1. pristine (100) surface of TiN, MoO2Cl2 adsorbed on a full inhibitor layer of butyltrihydroxysilane (bound by Si(nBu)(OH)3 → SiC4H11O3* + ½ H2; 5.6 per nm²), less one molecule per cell,, slab cell with a surface area of 1.78 nm²: transition-state theory on optB88-vdW//r²SCAN+rVV10 (remark: not checked against measurements; it binds more strongly between the inhibitors; with estimated vibrations) Arrhenius activation energy for molecular desorption (400 °C) 0.96 eV, log10[k_des,mol (s⁻¹)] at 250 °C 9.8, log10[k_des,mol (s⁻¹)] at 400 °C 11.9, log10[k_des,mol (s⁻¹)] at 550 °C 13.2
2. methylated amorphous SiO₂ with 2.8 × 10¹⁴ Si-CH₃/cm² and 1.4 × 10¹⁴ OH/cm² (SiOCH model), H2O adsorbed on a full inhibitor layer of (dimethylamino)trimethylsilane (bound by SiMe3(NMe2) + H* → SiC3H9* + C2H7N; 0.7 per nm²), slab cell with a surface area of 1.45 nm²: transition-state theory on ωB97M-V//r²SCAN+rVV10 (remark: r2SCAN+rVV10 missed its lab check on layers' densities and losses; one patch of a glass that a learned potential made; the slab may have a lower form) Arrhenius activation energy for molecular desorption (250 °C) 0.20 eV, log10[k_des,mol (s⁻¹)] at 150 °C 12.0, log10[k_des,mol (s⁻¹)] at 250 °C 12.4, log10[k_des,mol (s⁻¹)] at 350 °C 12.7, log10[k_des,mol (s⁻¹)] at 450 °C 12.9
3. a-Si₃N₄ with 4.3 NH₂/nm² and 4.3 NH/nm², butyltrihydroxysilane adsorbed, slab cell with a surface area of 1.16 nm²: transition-state theory on HSE06-D3(BJ)//r²SCAN+rVV10 (remark: not checked against measurements; one patch of a glass that a learned potential made; the slab has a lower form) Arrhenius activation energy for molecular desorption (250 °C) 1.44 eV, log10[k_des,mol (s⁻¹)] at 150 °C 3.0, log10[k_des,mol (s⁻¹)] at 250 °C 6.3, log10[k_des,mol (s⁻¹)] at 350 °C 8.5, log10[k_des,mol (s⁻¹)] at 450 °C 10.1
4. bare Mo(110) surface, MoCl5 adsorbed on a full inhibitor layer of diethyl sulfide (bound by Et2S → C2H5S* + C2H5*; 2.6 per nm²), less one molecule per cell,, slab cell with a surface area of 1.54 nm²: transition-state theory on rev-vdW-DF2//r²SCAN+rVV10 (remark: not checked against measurements; the reference layer relaxed to a lower form; with estimated vibrations) Arrhenius activation energy for molecular desorption (400 °C) 5.94 eV, log10[k_des,mol (s⁻¹)] at 250 °C -39.2, log10[k_des,mol (s⁻¹)] at 400 °C -26.4, log10[k_des,mol (s⁻¹)] at 550 °C -18.3